| compound | space group | system | method | remark | result |
|---|---|---|---|---|---|
| C2 Mo1 Si1 Ti2 | P6₃mc | Al at the Ti position (Al(Ti)) (3-fold site), substituted fraction x = 1/16 | PET-MAD-S 1.6 (machine-learned potential) | - | substitutional energy 1.9 eV |
| Nb5 Se4 | I4/m | - | DFT-HSE06 | - | near-Fermi-level density of states (DOS, window half-width ≈ 0.4 eV) 0.395 states/eV per atom |
| Cu4 Ge1 La2 P2 Sb1 | I2₁2₁2₁ | - | DFT-PBEsol | - | near-Fermi-level density of states (DOS, window half-width ≈ 0.4 eV) 0.232 states/eV per atom; excess enthalpy over a mechanical mixture of P4̄m2 La₂Cu₄GeSb₃ and P4̄m2 La₂Cu₄GeP₃ 2.292 meV/atom |
| Ba2InGa7 | P-4m2 | neutral Ga vacancy (site 4 of 5), 30-atom cell | WC | - | near-Fermi-level density of states (DOS, window half-width ≈ 0.4 eV) 0.324 states/eV per atom |
| InMn2GaO6 | R3 | - | PBEsol+U | - | calculated HOMO-LUMO energy gap ΔE_HL 0.602 eV |
| Mo3Co | Pm-3n | - | MVS | - | near-Fermi-level density of states (DOS, window half-width ≈ 0.4 eV) 0.898 states/eV per atom; spin polarization ratio near the Fermi energy -15.67 %; largest local spin magnetic moment μ_spin 1.775 μB |
| CZTSe | I4̄2m | Ir at the Cu position (Ir(Cu)), substituted fraction x = 1/8 | DFT-PBEsol | doubtful | substitutional energy 2.2 eV |
| Al7 Co5 Ni2 | C2/m | neutral Ni antisite on the Al site (Ni(Al)) (next to 6 Al, 6 Co and 2 Ni), periodic cell with 28 atoms | DFT-HSE06 | - | near-Fermi-level density of states (DOS, window half-width ≈ 0.4 eV) 0.266 states/eV per atom; spin polarization ratio near the Fermi energy 1.37 %; total magnetic moment per cell 11.02 μB; largest local spin magnetic moment μ_spin 1.375 μB |
| Au3 Ca1 Zn3 | - | (0001)-oriented film, approximately 10 Å thick, indexed in the ordered unit cell, with Sr on the outermost Ca sites | DFT-HSE06 | - | calculated band gap E_g 0.0 eV |
| Ca1 P2 Pd2 Sr1 | Pmm2 | - | DFT-r2SCAN | - | compression modulus 84 GPa |
| NaCoF3 | Pnma | (100) surface, 8.4 Å film | DFT-r2SCAN | not the ground state | largest local spin magnetic moment μ_spin 2.696 μB |
| Mg2CdSe3 | Cc | - | DFT-HSE06 | - | directional harmonic mean hole mass ⟨1/m_h*⟩⁻¹ 0.467 m_e |
| As4 Cu3 La2 Pd1 | P4̄m2 | neutral interstitial O (Oᵢ), relative to the pure elements, supercell of 30 atoms | DFT-r2SCAN | - | defect formation energy -2.0 eV |
| Ta3VCr7Al | P3m1 | neutral Cr vacancy (site 2 of 3), 36-atom cell | DFT-r2SCAN | - | mean radial shift ⟨Δr⟩ of the defect's first neighbours (negative if inward) -0.101 Å; maximum host-atom displacement Δr_max 0.164 Å |
| Cu2 Y3 Zn4 | C2/m | - | DFT-HSE06 | - | calculated band gap E_g 0.0 eV |
| Ge2 Si1 | P3̄m1 | neutral Ge monovacancy (V(Ge)) (next to 3 Ge and 1 Si), 24-atom host supercell, Ge-rich regime | WC | doubtful: it includes the strain energy of another functional's geometry | defect formation energy 2.3 eV |
| Cd3Hg2S2Te3 | R3m | (11-20) surface, 8.8 Å film | DFT-r2SCAN | - | CBM depth below vacuum 4.2 eV |
| S7 Se1 Ta3 W1 | Cm | Sb at the S position (Sb(S)) (site 2 of 7), substituted fraction x = 1/21 | DFT-r2SCAN | doubtful: it includes the strain energy of another functional's geometry | substitutional energy 2.7 eV |
| Cl1 I2 Li3 | Imm2 | neutral interstitial Ar (Arᵢ), periodic cell with 30 atoms | DFT-r2SCAN | - | calculated widest DOS gap near the Fermi level E_F 4.901 eV; calculated HOMO-LUMO energy gap ΔE_HL 4.901 eV |
| (101) Co4 Ga1 Sc5 surface | P4/mmm | t_film = 9.2 Å | rev-vdW-DF2 | - | E_vac − E_F 3.9 eV |
| Al3 In1 N8 Sc4 | R3m | Mg at the Sc position (Mg(Sc)) (site 2 of 4), Mg doping level: 25% | DFT-HSE06 | - | calculated widest DOS gap near the Fermi level E_F 2.052 eV; calculated HOMO-LUMO energy gap ΔE_HL 0.000 eV |
| B1 Pt1 V1 | Cmcm | - | DFT-r2SCAN | - | atomic volume 11 Å³ per atom |
| Ca1 P2 Pt4 | P4₂/mnm | neutral Ca antisite on the Pt site (Ca(Pt)), periodic cell with 28 atoms | HISS | - | near-Fermi-level density of states (DOS, window half-width ≈ 0.4 eV) 0.298 states/eV per atom |
| Pd1 Ti2 | - | (101)-oriented film, ~12 Å thick, outermost Ti replaced by Hf | DFT-PBEsol | - | average nearest-neighbor distance ⟨d_NN⟩ 2.699 Å; distance between the outermost atomic planes 10.77 Å; distance from a substituted site to the nearest host atom in the film 2.730 Å |